Computed values

- BaZnSi [P-6m2]: r2SCAN+D3(BJ) density of states within about 0.2 eV of the Fermi level 0.429 states/eV per atom, mean Fermi velocity 1.981 10⁵ m/s
- TaSi2C3 [P3m1]: GGA-PBEsol density of states within about 0.2 eV of the Fermi level 0.405 states/eV per atom, shear modulus (Hill average) 100.6 GPa, Young's modulus (Hill average) 260.9 GPa, elastic constant C11 415.0 GPa, elastic constant C12 124.2 GPa, elastic constant C13 102.3 GPa
- IrCu3 [Pmmm], on the lattice of IrRh3: WC density of states within about 0.2 eV of the Fermi level 0.928 states/eV per atom, mean Fermi velocity 3.422 10⁵ m/s
- HfAlC2 [P4/mmm]: r2SCAN-L density of states within about 0.2 eV of the Fermi level 0.615 states/eV per atom, mean Fermi velocity 4.294 10⁵ m/s
- Ir5Al4Ge [P4/mmm], +2% strain along the [110] axis, no transverse cell relaxation: WC (remark: doubtful) density of states within about 0.2 eV of the Fermi level 0.350 states/eV per atom
- fluorite-type PtIn2, +2.25% [110] uniaxial strain: SCAN+rVV10 density of states within about 0.2 eV of the Fermi level 0.360 states/eV per atom, mean Fermi velocity 11.72 10⁵ m/s, energy relative to the unstrained cell 3.962 meV/atom, uniaxial stress, positive in tension 3.131 GPa
- RuAl [P4/mmm]: HSE03 density of states within about 0.2 eV of the Fermi level 0.664 states/eV per atom, mean Fermi velocity 6.294 10⁵ m/s
- Ca3Ag2Cu [Cmmm]: GGA-PBEsol density of states within about 0.2 eV of the Fermi level 0.740 states/eV per atom, shear modulus (Hill average) 19.46 GPa, Young's modulus (Hill average) 50.67 GPa, Drude plasma energy (mean over directions) 5.985 eV, resistivity times mean free path, ρλ (mean over directions) 9.769 10⁻¹⁶ Ω m², Poisson's ratio (Hill average) 0.302
- Mg6AlGe [P4/mmm]: OFR2 density of states within about 0.2 eV of the Fermi level 0.415 states/eV per atom
- YZrSn4 [F-43m]: SOGGA11 density of states within about 0.2 eV of the Fermi level 1.165 states/eV per atom
- Ca3AlN [Pm-3m]: AM05 density of states within about 0.2 eV of the Fermi level 0.721 states/eV per atom
- Cu2HgSnSe2Te2 [Fmm2], -0.5% [010] uniaxial strain: r2SCAN+SOC density of states within about 0.2 eV of the Fermi level 0.066 states/eV per atom